Simulation summary

| Formula | Space group | Theory | Total magnetic moment per atom [Bohr magnetons per atom] |
|---|---|---|---|
| K2Np2VS6 | C2/m | r2SCAN+rVV10 | 0.82 |
| NiPd4In | C2/m | r²SCAN | 0.18 |
| monoclinic EuSbF8 | P21/m, #11 | r²SCAN | 0.60 |
| monoclinic Sr2BiMgO6 | P21/c, #14 | r²SCAN | 0.10 |
| hexagonal FeWN2 | P63/mmc, #194 | r²SCAN | 0.00 |
| monoclinic CrTe3 | P21/c, #14 | r2SCAN+rVV10 | 0.00 |
| Tl2PaNpO6 | I4/mmm | r²SCAN | 0.20 |
| tetragonal Fr2TaI6 | I4/mmm, #139 | r2SCAN+rVV10 | 0.11 |
| hexagonal Zr3Co2PtAl3 | P-62m, #189 | r²SCAN | 0.00 |
| triclinic CuC6O6S2F4·6H2O | P-1, #2 | r2SCAN+rVV10 | 0.03 |
| Ti5NbPt6 | Cmmm | r²SCAN | 0.13 |
| orthorhombic Rb4NiSbCl12 | Cmmm, #65 | r2SCAN+U+rVV10 | 0.06 |